Simulation summary

1. TaSeBr (C2/m): r2SCAN net moment 0.00 μB per atom
2. ThMn12-type YFe₁₂: r2SCAN net moment 2.34 μB per atom
3. AcPtP (P6₃/mmc): HSE06 net moment 0.00 μB per atom
4. CuCrF₆ (R32): r2SCAN+U net moment 0.00 μB per atom
5. AgHg₂GaO₄ (P2/m): r2SCAN net moment 0.00 μB per atom
6. (PH3S)(PH3Se) (P-1): r2SCAN+D4 net moment 0.00 μB per atom
7. Ta₃BeB₅ (R32): r2SCAN net moment 0.00 μB per atom
8. RbUO3 (Pm-3m): r2SCAN+U net moment 0.00 μB per atom
9. LuMnV₂O₆ (Pmc2₁): r2SCAN net moment 0.30 μB per atom
10. VMoF6 (R-3): r2SCAN net moment 0.62 μB per atom
11. Cd2TeI2 (P3m1): r2SCAN+rVV10 net moment 0.00 μB per atom
12. CoFeO₃ (R3c): PBE net moment 0.00 μB per atom
13. Eu₂CdPb (Fm-3m): r2SCAN net moment 3.52 μB per atom
14. LiYFeH₆ (F-43m): r2SCAN net moment 0.00 μB per atom
15. TiCrAs (P-62m): r2SCAN+rVV10 net moment 0.69 μB per atom
16. CrVO4-type iron vanadate: PBE+U net moment 0.00 μB per atom
17. Ti₆InPb (Fm-3m): r2SCAN net moment 1.16 μB per atom
18. La3Ti2N6 (I4/mmm): r2SCAN net moment 0.00 μB per atom
19. Mg₅ZnBi₄ (P3m1): HSE06+D3 net moment 0.00 μB per atom
20. LaPt₂Si₂ (P4/nmm): PBE net moment 0.00 μB per atom
21. TlSbF₄ (P2₁/c): r2SCAN net moment 0.00 μB per atom
22. Fe₆GaAl (P4/mmm): r2SCAN net moment 1.81 μB per atom
23. Lu4B2O9 (P1): PBE0 net moment 0.00 μB per atom
24. MgTiMo₂O₆ (Imm2): r2SCAN net moment 0.00 μB per atom